First-principles data

Sc<sub>8</sub>Co<sub>4</sub>SnSb<sub>3</sub> (Cm); r2SCAN meta-GGA; ΔE<sub>f</sub>: -0.58 eV/atom